Sr3Ca2As3 (P63/mcm), (0001) surface; PET-MAD, on structures that it relaxed and DFT didn't (remark: on (0001), N next to Ca, H to As, Ca and Sr); dissociative adsorption barrier of gas-phase NH3 (MLIP, on MLIP-relaxed structures): 0.11 eV; dissociation barrier of adsorbed NH3 (MLIP, on MLIP-relaxed structures): 1.06 eV; transition-state energy for NH3 dissociation (MLIP energies and geometries): 0.11 eV
LaCo2AsN (Cmcm), (112) surface; PET-MAD, on structures that it relaxed and DFT didn't (remark: on (112), nearest to Co and La); dissociative adsorption barrier of gas-phase NH3 (MLIP, on MLIP-relaxed structures): 0.18 eV; dissociation barrier of adsorbed NH3 (MLIP, on MLIP-relaxed structures): 1.13 eV; transition-state energy for NH3 dissociation (MLIP energies and geometries): 0.18 eV